Calculated properties

| Crystal | Space group | Functional | Longitudinal speed of sound in a polycrystal [km/s] | Transverse speed of sound in a polycrystal [km/s] | Elastic Debye temperature [K] | experiment |
|---|---|---|---|---|---|---|
| carbon | Ia-3, No. 206 | r2SCAN | 17.67 | 12.25 | 2234 | C (cubic, Fd-3m): transverse speed of sound 12.31 km/s (298 K, quasi-isotropic); C (diamond, Fd-3m): longitudinal speed of sound 18000 m/s, Debye temperature 1850 K |